Task: estimate the r2SCAN result for Rb2Ge2Se5 (space group P21/c) (remark: doubtful).
Answer: directional harmonic mean hole mass ⟨1/mh*⟩⁻¹ 7.131 m₀

Task: estimate the r²SCAN+rVV10 result for tetragonal MoNi9As2 (space group P4/mmm).
Answer: density of states within about 0.4 eV of the Fermi energy 0.995 states/eV per atom

Q: What does PBEsol give for hexagonal Zr4ZnC2Bi (space group P-6m2)?
A: The density of states within about 0.2 eV of the Fermi energy is 0.592 states/eV per atom.

Q: What does PBEsol give for MgTl2SiTeSe3 (space group Cm)?
A: The absorption edge at α = 10 μm⁻¹ is 2.057 eV, the R(589 nm) is 36.48 %, the refractive index at a wavelength of 589 nm is 3.977, the extinction coefficient at 589 nm is 0.521, the refractive index at a wavelength of 193 nm is 1.441 and the extinction coefficient at 193 nm is 2.210.

Q: What does HSE06 give for orthorhombic In2Y2B3N7 (space group Imm2)?
A: The calculated lowest direct bandgap is 1.026 eV.

Task: estimate the HSE03 result for CoPtCu2Al4 (space group P4mm).
Answer: calculated energy gap 0.00 eV

Task: estimate the RPA@r²SCAN result for tetragonal NbPt2Al5 (space group I4/mmm).
Answer: enthalpy of formation -0.66 eV per atom

Task: estimate the HSE06 result for rhombohedral YGa3B4O12 (space group R32) (pressure: 16 GPa).
Answer: unit-cell parameter a 9.303 Å, unit-cell parameter c 7.141 Å, density 4.964 g/cm3, nearest-neighbor distance averaged over all atoms 1.480 Å and average distance from the Ga site to its 6 nearest neighbors 1.924 Å

Task: estimate the PET-OMAD-S (machine-learned potential) result for orthorhombic NbPdSi (space group Pnma) (under biaxial strain of +2.4% in the (010) plane).
Answer: volume 15.1 Å³ per atom

Task: estimate the PBEsol result for tetragonal ordered BaIn2.5Al1.5 (space group P-4m2) (pressure: 1.5 GPa).
Answer: calculated energy gap 0.00 eV

Q: What does PBEsol give for orthorhombic LaYScGaC (space group Pmmm)?
A: The volume is 22.0 Å³ per atom.

Q: What does PBEsol+D3(BJ) give for rhombohedral BaLaPSe (space group R3m) (in the unit cell of SrLaPSe)?
A: The calculated lowest direct bandgap is 0.700 eV.

Q: What does PBEsol give for orthorhombic MnFe3PtNi (space group Pmm2) (pressure: 2.5 GPa) (remark: doubtful)?
A: The distance from platinum to the furthest atom in its first coordination sphere is 2.599 Å and the relative volume change is -1.203 %.

Q: What does rVV10 give for monoclinic Nb2Mo3Se10 (space group Cm) (biaxially strained by -3.6% in the (001) plane, cell otherwise fixed)?
A: The density of states within about 0.4 eV of the Fermi energy is 0.338 states/eV per atom, the strain energy per atom is 24.98 meV per atom and the mean in-plane stress (negative in compression) is -5.740 GPa.

Q: What does PBEsol give for hexagonal PuSb (space group P63/mmc)?
A: The frequency of the lowest Γ-point optical mode (negative values denote imaginary frequencies) is 70.18 1/cm.

Task: estimate the r²SCAN+rVV10 result for monoclinic Ti2PdNiSi4 (space group Pm).
Answer: volume 13.5 Å³ per atom